Simulation summary

- CaZn12 (I4/mmm, #139): r2SCAN formation energy from the elements -0.2 eV/atom
- DyCd (Pm-3m): r2SCAN mean energy for a set of vacant lattice sites 1.43 eV